Simulation summary

| formula | space group | case | functional | remark | result |
|---|---|---|---|---|---|
| Ru2NiAg | Cmmm, no. 65 | In_Ag, site fraction 1/9 | DFT (r2SCAN) | - | density of states within about 0.4 eV of the Fermi energy 1.353 states/eV per atom |
| ScRu2RhGa4 | R-3m | Ge substituting for Ga (next to 6 Ga, 3 Rh, 4 Ru and 1 Sc), 1 in 16 | WC | - | density of states within about 0.4 eV of the Fermi energy 0.354 states/eV per atom |
| SrAg5Al7 | Cm | neutral Al vacancy (next to 4 Ag, 9 Al and 1 Sr), 26-atom cell | r²SCAN+D3(BJ)+SOC | - | density of states within about 0.4 eV of the Fermi energy 0.287 states/eV per atom |
| ordered Hf0.75Zr0.25Se0.75Te1.25 | P3m1, no. 156 | I_Te (site 1 of 5), site fraction 1/20 | optB88-vdW | - | density of states within about 0.4 eV of the Fermi energy 0.266 states/eV per atom |
| Bi2Te3-type In2Te3 | - | Na_In, site fraction 1/14 | DFT-LDA | doubtful: the cells may differ in a second way, such as a distortion that only some of them made, so their differences needn't come from the stated change | density of states within about 0.4 eV of the Fermi energy 0.415 states/eV per atom |
| L12 TiPd3 | - | Sc_Ti, site fraction 1/8 | HSE12s | doubtful: the k-mesh, or the interpolation on it, may be too coarse | density of states within about 0.4 eV of the Fermi energy 0.172 states/eV per atom |
| CuSnSb | P3m1, no. 156 | - | rVV10 | - | density of states within about 0.4 eV of the Fermi energy 0.440 states/eV per atom; elastic modulus C11 42.08 GPa; elastic modulus C12 6.49 GPa; elastic modulus C13 24.48 GPa; elastic modulus C33 53.06 GPa; elastic modulus C44 11.60 GPa |
| Mg3RuPd2Sn3 | P-62m, no. 189 | - | optB88-vdW | - | density of states within about 0.4 eV of the Fermi energy 0.431 states/eV per atom |
| Au7AgIn6Sn2 | Pmm2, no. 25 | Zn_Sn (next to 2 Ag and 5 Au), site fraction 1/4 | HSEsol | - | density of states within about 0.4 eV of the Fermi energy 0.276 states/eV per atom |
| CoPt3 | Pm-3m | V substituting for Co, 1 in 8 | PBEsol+SOC | - | density of states within about 0.4 eV of the Fermi energy 1.333 states/eV per atom; total spin magnetic moment of the cell 18.04 μ_B; largest local spin magnetic moment μ_spin 1.909 μ_B; maximum absolute m_orb over all atomic sites 0.060 μ_B |
| MgPd2Cu | P4/mmm, no. 123 | Cu_Pd^{×}, 32 atoms/cell | DFT (r2SCAN) | - | density of states within about 0.4 eV of the Fermi energy 0.259 states/eV per atom |
| β-Ti3Au | - | W_Au, 25% W-doped | MS2 | - | density of states within about 0.4 eV of the Fermi energy 1.236 states/eV per atom |
| VMo2NbS8 | Cm | neutral H interstitial, 24-atom cell | r²SCAN+rVV10 | - | density of states within about 0.4 eV of the Fermi energy 0.388 states/eV per atom |
| Pt2Al | Pnma | Pd substituting for Pt (site 2 of 2), 6.25% Pd | DFT (r2SCAN) | - | density of states within about 0.4 eV of the Fermi energy 0.338 states/eV per atom |
| Mn4AlC2As | P-6m2 | - | DFT-LDA | - | density of states within about 0.4 eV of the Fermi energy 0.623 states/eV per atom; spin polarization near the Fermi level -16.93 %; largest local spin magnetic moment μ_spin 1.931 μ_B |
| CaRh3Ga2 | P6/mmm, no. 191 | Pb_Ga, site fraction 1/12 | DFT (r2SCAN) | - | density of states within about 0.4 eV of the Fermi energy 0.532 states/eV per atom |
| In6P2As3Sb | P2/m | neutral Sb-on-P antisite, 24-atom cell | WC | - | density of states within about 0.4 eV of the Fermi energy 0.462 states/eV per atom |
| Zr3TiTe8 | C2/m | neutral Te vacancy (site 3 of 4), 24-atom cell | HSE06+D3(BJ) | - | density of states within about 0.4 eV of the Fermi energy 0.226 states/eV per atom |
| ordered Zr0.5Ti0.5Te2 | P2/m, no. 10 | - | optB88-vdW | - | density of states within about 0.4 eV of the Fermi energy 0.460 states/eV per atom |
| V6WGe | Pm-3, no. 200 | Mo_W, site fraction 1/4 | HISS | - | density of states within about 0.4 eV of the Fermi energy 0.529 states/eV per atom |
| L10 MnAl | - | Nb_Al, 12.5% Nb-doped | DFT (PBEsol) | - | density of states within about 0.4 eV of the Fermi energy 0.871 states/eV per atom; spin polarization near the Fermi level -72.77 %; total spin magnetic moment of the cell 12.93 μ_B; largest local spin magnetic moment μ_spin 1.688 μ_B |
| CrCu7 | Fm-3m, no. 225 | Vac_Cr^{×}, 32 atoms/cell | optPBE-vdW | - | density of states within about 0.4 eV of the Fermi energy 0.394 states/eV per atom; spin polarization near the Fermi level 0.69 %; total spin magnetic moment of the cell 12.34 μ_B; largest local spin magnetic moment μ_spin 3.412 μ_B |
| LaYFe2CSi2 | Cm | - | hybrid DFT (HSE06) | - | density of states within about 0.4 eV of the Fermi energy 0.291 states/eV per atom; Hill shear modulus 73.57 GPa; Young's modulus (Voigt–Reuss–Hill average) 180.7 GPa; maximum zone-centre phonon frequency ω_max of the modelled cell 809.9 1/cm; energy of mixing ΔE_mix (reference states: Y2Fe2CSi2 and La2Fe2CSi2, both in space group C2/m) 27.05 meV atom⁻¹; ν (Hill average) 0.228 |
| LaPdGaN | P4/nmm, no. 129 | - | r²SCAN+D3(BJ)-ATM | - | density of states within about 0.4 eV of the Fermi energy 0.326 states/eV per atom |
| YZnGa2 | P4/mmm, no. 123 | Ga_Zn^{×}, 32 atoms/cell | DFT (PBEsol) | - | density of states within about 0.4 eV of the Fermi energy 0.334 states/eV per atom |
| Ti3AlC2 MAX phase | - | - | HSE12s | - | density of states within about 0.4 eV of the Fermi energy 0.241 states/eV per atom |
| Pd5CdP | P4/mmm | Se substituting for P, 1 in 4 | hybrid DFT (HSE06) | - | density of states within about 0.4 eV of the Fermi energy 0.219 states/eV per atom |
| Hf2VS4Te2 | - | P_S (next to 1 Hf and 2 V) in a sheet, site fraction 1/12 | DFT (PBEsol) | - | density of states within about 0.4 eV of the Fermi energy 0.425 states/eV per atom; spin polarization near the Fermi level 46.08 %; total spin magnetic moment of the cell 3.415 μ_B; largest local spin magnetic moment μ_spin 1.241 μ_B |
| MgZr3C2 | P63/mmc, no. 194 | N_C, site fraction 1/12 | DFT-LDA | - | density of states within about 0.4 eV of the Fermi energy 0.575 states/eV per atom |
| Ba8Pt3Pd2 | C2/m | - | hybrid DFT (HSE06) | - | density of states within about 0.4 eV of the Fermi energy 0.443 states/eV per atom |
| ZrNiSi | Pnma, no. 62 | - | hybrid DFT (HSE06) | - | density of states within about 0.4 eV of the Fermi energy 0.233 states/eV per atom |
| NaZr2AsTe2 | R-3m, no. 166 | Hf_Zr, site fraction 1/8 | MS0 | - | density of states within about 0.4 eV of the Fermi energy 0.286 states/eV per atom |